First-principles data

r2SCAN gives Hf$_7$Nb$_{42}$Ge$_{23}$ (Pm) an energy relative to the most stable decomposition products of 26 meV atom⁻¹ and a DOS at E$_F$ of 0.38 per eV per atom.

a learned potential, on a structure that the potential relaxed and DFT didn't gives BeHfO$_3$ (C2/m) a MLIP-relaxed volume (no DFT relaxation) of 10.20 Å³/atom, a formation energy from a machine-learning potential on its own relaxed structure without DFT relaxation of -3.407 eV per atom and a machine-learned force field energy above the hull of competing phases (MLFF-optimised geometry, not optimised by DFT) of 196 meV atom⁻¹.

r2SCAN+rVV10 predicts that a (02-21) slab of LaThC$_2$ (R-3m) has a surface energy per unit area of 0.61 J/m².

r2SCAN+rVV10 gives CsSbTeSe (R3m) (remark: with most of the surface rearranged) a flatness of the Wulff construction of 1.

r2SCAN gives NaSr$_4$SnSe$_2$S$_2$ (Pmmn) a mass density of 4.00 g cm⁻³, an energy relative to the most stable decomposition products of 42 meV atom⁻¹ and a cohesive energy per atom of 4.20 eV per atom.

r2SCAN predicts that a (110) slab of Co$_3$CuGa$_4$ (Im-3m) (remark: on the CoCuGa2 side of (110), nearest to Co) has a r²SCAN barrier height E$_b$ for dissociative chemisorption of gaseous H$_2$ of 0.02 eV, an activation barrier E$_a$ for H$_2$(ads) dissociation calculated with the r2SCAN functional of 0.09 eV, a r2SCAN saddle-point energy for H$_2$ dissociation of -0.26 eV and a DFT-r2SCAN energy of side-by-side H$_2$ dissociation products of -0.28 eV.

r2SCAN predicts that NaGeS2 (P-1) has an average volume per atom of 24.6 Å³/atom.

r2SCAN gives a (0001) slab of CoIr (P-3m1) a work function φ of 5.28 eV.

r2SCAN predicts that Be$_3$WO$_4$N$_4$F$_4$ (Pna2$_1$) has a formation energy of -2.23 eV per atom.

r2SCAN predicts that Mg$_4$In$_{34}$CrSnN$_{40}$ (Pm) has an average volume per atom of 15.3 Å³/atom.

r2SCAN predicts that AlSi23C23N (Pm) has a formation energy of -0.32 eV per atom.

r2SCAN gives the (112) surface of Nd2Ni2In (Immm) (no spin) a work function φ of 3.36 eV.